DFT results

At the r²SCAN+rVV10 level, La2Mg2Sb3 [C2/m, No. 12] shows an average atomic basin volume of lanthanum from Bader analysis of 25.3 Å3, an average atomic basin volume of magnesium from Bader analysis of 7.4 Å3 and an average atomic basin volume of antimony from Bader analysis of 47.3 Å3.
According to r²SCAN, PuB4 [P4/mbm] has a real part of the dielectric function at 633 nm of 3.5 and a dielectric loss factor ε″ at 633 nm wavelength of 20.
At the r²SCAN+U level, SrScPuO6 [P-31c, No. 163] shows a Pu local moment of 1.24 Bohr magnetons and an O local moment of -0.08 Bohr magnetons.
According to r²SCAN, Ti5Ta2Pd [Fmm2, No. 42] has an absolute value of the nuclear quadrupole coupling constant of palladium of 18.9 MHz and a highest zero-field quadrupole resonance frequency of the Pd nuclei of 5.01 MHz.